DFT results

Task: estimate the r²SCAN+rVV10 result for Na3Ge2Br7 in C2/m.
Answer: volume 28.5 Å³ per atom

Q: What does PBE give for CuAl2-type RhZr2?
A: The volume is 20.0 Å³ per atom.

Q: What does r2SCAN give for LiAlP2S6 in P312?
A: The density is 2.39 g/cm³, the energy above competing phases is 29 meV/atom and the cohesive energy is 3.71 eV/atom.

Q: What does r²SCAN+U give for U3O8 in Ama2?
A: The bulk modulus is 157 GPa.

Q: What does r2SCAN give for Y3Ba2Li2H12 in I4mm?
A: The density is 4.06 g/cm³, the energy above competing phases is 46 meV/atom, the cohesive energy is 3.17 eV/atom and the states at Fermi level is 0.09 per eV per atom.

Q: What does r2SCAN give for W2V2Ta in I4/mmm?
A: The volume is 15.2 Å³ per atom.

Q: What does r²SCAN+rVV10 give for CdIn4I6 in P4/mnc?
A: The computed least direct gap is 1.70 eV.

Q: What does r²SCAN+rVV10 give for TiCo2Si in Fm-3m?
A: The density is 6.95 g/cm³, the energy above competing phases is -105 meV/atom, the cohesive energy is 5.63 eV/atom and the states at Fermi level is 0.20 per eV per atom.

Q: What does r2SCAN give for HfEu2O4 in P2_1/c?
A: The volume is 15.0 Å³ per atom.

Q: What does r2SCAN give for W5LuB4 in Pmmn (treated as non-magnetic)?
A: The density is 15.68 g/cm³, the cohesive energy is 7.28 eV/atom and the states at Fermi level is 0.25 per eV per atom.

Task: estimate the r2SCAN result for Ga3Mn2La3O12 in R3.
Answer: computed band gap 1.79 eV

Task: estimate the r²SCAN+rVV10 result for CuK2SbCl6 in Fm-3m.
Answer: net moment 0.00 μB per atom